First-principles data

formula	symmetry	system	functional	result
Ag4In3Sn2Sb	#156	-	r2SCAN	density of states within about 0.2 eV of the Fermi energy 0.374 states/eV per atom
SrCaFeGeO6	#216	-	LDA+U	density of states within about 0.2 eV of the Fermi energy 0.373 states/eV per atom; spin polarization near EF 35.19 %; maximum site-projected spin moment 3.797 Bohr magnetons
IrRu7	Fm-3m	+1.5% shear strain between [110] and [001]	PBEsol	density of states within about 0.2 eV of the Fermi energy 0.980 states/eV per atom; strain energy per atom 2.654 meV atom⁻¹; σ_shear 4.170 GPa
NbPt2SSe5	P3m1	-	rev-vdW-DF2	density of states within about 0.2 eV of the Fermi energy 0.328 states/eV per atom
PbSnZnTe3	#107	-	HSE06	density of states within about 0.2 eV of the Fermi energy 0.124 states/eV per atom
Ti5NbC2As2	Amm2	-	r2SCAN	density of states within about 0.2 eV of the Fermi energy 0.399 states/eV per atom
D019 Ti3In	P63/mmc	+0.5% biaxial strain in the (0001) plane	PBEsol	density of states within about 0.2 eV of the Fermi energy 0.992 states/eV per atom; strain energy per atom 0.107 meV atom⁻¹; average in-plane stress (σxx + σyy)/2 (tensile > 0) 1.146 GPa
TiVGe	#139	sheared by +6.75% between the [100] and [001] axes	r²SCAN-L	density of states within about 0.2 eV of the Fermi energy 0.586 states/eV per atom